Simulation summary

At the PBE level, neutral tellurium on the zinc site (Te_Zn) in ordered Cd₀.₇₅Zn₀.₂₅Te₀.₅Se₀.₅ in Cmm2, #35 (32 atoms per supercell) shows a largest spin moment on one atom of 0.559 μB. At the PBE+D3(BJ) level, an atomically thin sheet of CuSnO₂ in P4mm, #99 (N = 3 layers) (remark: doubtful) shows a work function of 5.04 eV. According to PET-MAD-S 1.6 (machine-learned potential), Se substituting for P in MoP in P-6m2 (under +2% of biaxial strain in the (0001) plane, 1 in 18) has a substitution energy of 1.33 eV. According to PBEsol, carbon on the nitrogen site (C_N) (next to 6 Mo) in ordered W₀.₂₅Mo₀.₇₅N in P3̄m1, #164 (substituted fraction x = 1/16) has a substitution energy of 0.58 eV. According to PBEsol, NaTaO3 in R3c has a density of 7.039 g/cm³, a mean distance to the nearest neighbour of 2.051 Å, a lattice constant a of 5.499 Å, a lattice constant c of 13.62 Å and a mean distance from Ta to its 6 nearest neighbours of 1.982 Å. Measurements on NaTaO3 (Pnma) find a density of 7.127 g/cm³ (single crystal). At the HSE06@PBE level, cubic perovskite cesium cadmium fluoride in Pm3̄m, #221 shows a calculated band gap of 5.15 eV. According to PBE+D3(BJ), titanium on the aluminum site (Ti_Al) in AlBNP in P6̄m2, #187 (+1.5% biaxial strain in the (0001) plane (indexed on the ordered cell), 25% Ti doping) has a lattice constant a of 3.208 Å, a lattice constant c of 6.113 Å, a mean distance from the doped site to its 3 nearest neighbours of 1.899 Å and a change in volume per atom of -5.182 %. At the r2SCAN+rVV10 level, bromine on the tellurium site (Br_Te) in WVS₂Te₂ in P6̄m2, #187 (substituted fraction x = 1/8) shows a density of states within about 0.4 eV of the Fermi level of 0.337 states/eV per atom, a spin polarisation near the Fermi level of -20.12 %, a net spin moment of the cell of 0.924 μB and a largest spin moment on one atom of 1.255 μB. According to LDA, a (110) slab of WMoN in I4₁md, #109 (film 4.5 angstroms in thickness) has a work function of 4.49 eV. At the rev-vdW-DF2 level, ScBiO₂Se in Cmcm, #63 (remark: doubtful: the cell and its end members may not have kept one structure) shows an energy of mixing from Bi2O2Se and Sc2O2Se in the I4/mmm structure of 41.77 meV/atom. According to LDA, a neutral S interstitial in Cd2TeS in P-4m2 (32-atom cell, from the pure elements) (remark: doubtful: it includes the strain energy of another functional's geometry) has a formation energy of 0.37 eV. At the MACE-MPA-0 (machine-learned potential) level, NbVO₅ in P2/m, #10 (remark: doubtful: it relaxed to a cell whose proportions differ from the given one's by over 8%) shows a highest zone-centre vibration of the computed cell of 912.2 cm⁻¹.